First-principles data

Compound	Symmetry	Method	Remark	Result	experiment
Co9In2Ga8	I4/mmm	r2SCAN meta-GGA	-	site magnetic moment (max.) 0.77 μB; μ0M 0.02 T; absolute spin polarisation at the Fermi level 1 %	-
Mn2Ca2SrO7	No. 139	r2SCAN meta-GGA	-	site magnetic moment (max.) 2.38 μB; μ0M 0.00 T; FM stabilisation energy against the most favourable competing order -85 meV per magnetic atom	-
KEuSiS4	P21	GGA-PBE	-	site magnetic moment (max.) 6.38 μB; μ0M 0.38 T; absolute spin polarisation at the Fermi level 100 %; FM stabilisation energy against the most favourable competing order 2 meV per magnetic atom	-
lanthanum manganite (LaMnO3)	No. 15	r2SCAN+U+rVV10	-	site magnetic moment (max.) 3.45 μB; μ0M 0.78 T; absolute spin polarisation at the Fermi level 100 %; FM stabilisation energy against the most favourable competing order 95 meV per magnetic atom	LaMnO3 (perovskite, Pnma): ordered moment 3.9 μB (for Mn)
Li4CoO4	P-1	r2SCAN meta-GGA	-	site magnetic moment (max.) 2.94 μB; μ0M 0.00 T; FM stabilisation energy against the most favourable competing order -12 meV per magnetic atom	-
Ir2K3O7	No. 139	r2SCAN meta-GGA	-	site magnetic moment (max.) 0.86 μB; μ0M 0.00 T; absolute spin polarisation at the Fermi level 0.0 %	-
Mn2RbN2	No. 139	r2SCAN meta-GGA	-	site magnetic moment (max.) 3.07 μB; μ0M 0.00 T; absolute spin polarisation at the Fermi level 0.0 %; FM stabilisation energy against the most favourable competing order -301 meV per magnetic atom	-
FeSr4O5	No. 11	r2SCAN+U	-	site magnetic moment (max.) 3.30 μB; μ0M 0.00 T; FM stabilisation energy against the most favourable competing order -71 meV per magnetic atom	-
Al3Fe4Mn	No. 123	GGA-PBEsol	the magnetic order is undecided	site magnetic moment (max.) 1.49 μB; μ0M 0.13 T; absolute spin polarisation at the Fermi level 52 %; FM stabilisation energy against the most favourable competing order 3 meV per magnetic atom	-
VMn2O6	No. 136	r2SCAN meta-GGA	-	site magnetic moment (max.) 2.45 μB; μ0M 0.00 T; FM stabilisation energy against the most favourable competing order -6 meV per magnetic atom	-
OsFe3N4	No. 121	r2SCAN meta-GGA	-	site magnetic moment (max.) 3.23 μB; μ0M 1.27 T; absolute spin polarisation at the Fermi level 99 %; FM stabilisation energy against the most favourable competing order 33.5 meV per magnetic atom	-
La2FeGaO6	Amm2	r2SCAN meta-GGA	-	site magnetic moment (max.) 3.59 μB; μ0M 0.00 T; FM stabilisation energy against the most favourable competing order -182 meV per magnetic atom	-
Co2Na3O5	No. 5	r2SCAN+U	-	site magnetic moment (max.) 0.80 μB; μ0M 0.00 T; FM stabilisation energy against the most favourable competing order -2 meV per magnetic atom	-
FeSO4	Pnma	r2SCAN+U+rVV10	-	site magnetic moment (max.) 3.44 μB; μ0M 0.00 T; FM stabilisation energy against the most favourable competing order -4 meV per magnetic atom	FeSO4 (CrVO4 type, Cmcm): ordered moment 4.1 μB (for Fe)
VTc(SO4)3	R3	r2SCAN meta-GGA	-	site magnetic moment (max.) 1.86 μB; μ0M 0.00 T; absolute spin polarisation at the Fermi level 100 %	-
YThFe4	F-43m	r2SCAN meta-GGA	-	site magnetic moment (max.) 2.52 μB; μ0M 0.85 T; absolute spin polarisation at the Fermi level 59 %; FM stabilisation energy against the most favourable competing order 38 meV per magnetic atom	-